Calculated properties

Task: estimate the HSE06@PBE result for an isolated sheet of SnPS3.
Answer: calculated minimum direct band gap 2.486 eV

Q: What does PW91 give for Ba2SnTiO6 in Amm2?
A: The calculated minimum direct band gap is 2.351 eV.

Task: estimate the HSE06@PBE result for Mg2CdHgTe4 in Cm.
Answer: calculated minimum direct band gap 1.782 eV

Task: estimate the DFT (PBEsol) result for WMoO6 in P4/nmm.
Answer: calculated minimum direct band gap 0.149 eV